Computed values

formula & symmetry & system & functional & result \\
\hline
tetragonal ordered Mg₀.₅Zn₀.₅Se & P4̄m2 & boron incorporated on the zinc sublattice, an ordered alloy & r²SCAN+rVV10 & shortest B–Se bond length, q = -1 2.18 angstrom; off-centre displacement of the B atom at charge -1 1.52 angstrom \\
rhombohedral Bi₂Se₃ & R3̄m & boron incorporated on the selenium sublattice, on the 3a site with 6 Bi neighbours at a mean 3.07 Å & hybrid DFT (HSE06) & shortest B–Se bond length, q = +5 2.07 angstrom; off-centre displacement of the B atom at charge +5 4.26 angstrom; shortest B–Se bond length, q = +3 2.05 angstrom; off-centre displacement of the B atom at charge +3 4.22 angstrom; shortest B–Bi bond length, q = -3 2.62 angstrom; off-centre displacement of the B atom at charge -3 0.00 angstrom \\